{"compound": "BePb₂Te₅Zn₂", "space_group": "R3m", "method": "r²SCAN", "density ρ [g cm⁻³]": 5.976, "average distance from each atom to its closest neighbor [Å]": 2.728, "lattice parameter along the a axis [Å]": 4.302, "unit cell dimension c [Å]": 62.00, "average nearest-neighbor distance at the 4-coordinate Pb site [Å]": 3.134}